DFT results

Compound, Space group, Case, Method, Remark, Result, experiment
AgAu5, P-1, -, LDA, -, density of states within about 0.4 eV of the Fermi level 0.263 states/eV per atom, -
Cr2Sn3Si, C2, -, r2SCAN, not the ground state; doubtful: it relaxed to a cell whose proportions differ from the given one's by over 8%, volume 20.9 Å³ per atom, -
Sc2PBi, R-3m, -, PBEsol, -, density of states within about 0.2 eV of the Fermi level 0.568 states/eV per atom; mean Fermi velocity 3.854 10⁵ m/s; shear modulus (Hill average) 25.68 GPa; Young's modulus (Hill average) 69.74 GPa; elastic constant C11 105.3 GPa; elastic constant C12 65.04 GPa, -
Fe6Co, -, "(11-20) thin film, ~10 Å thick ({321} of the parent cubic lattice), outermost Fe replaced by Mn", HSE12s, -, density of states within about 0.2 eV of the Fermi level 0.294 states/eV per atom; spin polarisation near the Fermi level -25.92 %; largest spin moment on one atom 4.096 μB, -
Pt2Ge, "I4/mmm, #139", "Al replacing Ge, 1 out of 8", LDA, -, density of states within about 0.4 eV of the Fermi level 0.291 states/eV per atom, -
Pb3Sn2S4Se, "Imm2, #44", "neutral Sn vacancy (site 2 of 2), 30-site supercell, all Δμ = 0 relative to the elemental phases", r2SCAN, -, defect formation energy 0.87 eV, -
SrTiVO5, "C2/c, #15", "Ba replacing Sr, 1 out of 4", r2SCAN, -, lattice constant c 7.222 Å, -
LiNi2Si, "Fm-3m, #225", -, HSE06, -, density of states within about 0.2 eV of the Fermi level 0.412 states/eV per atom; mean Fermi velocity 7.210 10⁵ m/s, -
wurtzite GaAs, P63mc, "Bi substituting for As, 1 in 24", r2SCAN+SOC, doubtful: it includes the strain energy of another functional's geometry, substitution energy 1.41 eV, -
MnPd4, "I4/m, #87", "(001)-oriented surface, slab thickness = 3.9 Å", HSE06, not the ground state, computed band gap 0.00 eV, -
Ta5WMo6, "Immm, #71", "neutral interstitial O atom, 24 atoms per supercell", AM05+U, -, density of states within about 0.4 eV of the Fermi level 0.565 states/eV per atom, -
AgGaTe2, "P2_1/c, #14", "(010)-oriented surface, slab thickness = 8.2 Å", BEEF-vdW, -, ionization potential 5.41 eV, -
Al5P2AsSb2, "Imm2, #44", "(100)-oriented surface, slab thickness = 6.1 Å", TASK, -, ionization potential 5.41 eV, -
Sc2Zn3Al, P63/mmc, "(10-10) surface, 13.6 Å film", r2SCAN, -, surface energy 1.44 J/m², -
K2VBr6, "Fm-3m, #225", -, r2SCAN+SOC, -, "largest spin moment on one atom 1.226 μB; largest orbital moment on one atom, in size 0.102 μB", -
SrScCuTe3, "Cmcm, #63", -, WC, doubtful: it includes the strain energy of another functional's geometry, energy of formation -1.14 eV per atom, -
Fr2NiCl6, "Fm-3m, #225", -, PBEsol, without LO-TO splitting, top optical phonon 358 cm⁻¹, -
SrGa2O4, Ama2, -, HSE06, -, computed widest gap near the Fermi level 4.531 eV; computed gap between filled and empty levels 4.531 eV, SrGa2O4 (phase not stated): optical gap 4.7 eV (optical absorption)
Ti2PSe2, "R-3m, #166", "two-dimensional crystal, 1-layer", HSE06+D3(BJ), -, work function 5.34 eV, -
FeCo2InN, "P2/m, #10", "Al replacing Co, 1 out of 12", MACE-MPA-0 (machine-learned potential), -, substitution energy -0.05 eV, -
TiMoSiC3, "P3m1, #156", "neutral C vacancy (site 2 of 6), 48-site supercell, all Δμ = 0 relative to the elemental phases", LDA, doubtful: it includes the strain energy of another functional's geometry, defect formation energy -0.18 eV, -
Ti3MoC3, "Cmcm, #63", -, PBEsol, -, energy of formation -0.74 eV per atom, -
In5GeS4, "I4/m, #87", -, PET-OMat-S (machine-learned potential), -, volume 23.2 Å³ per atom, -
InGa6AlN8, "P-4m2, #115", "neutral Al on the Ga site (site 1 of 2), 32 atoms per supercell", r2SCAN, -, mean outward shift of the defect site's first shell of neighbours -0.055 Å; largest shift of a host atom 0.057 Å, -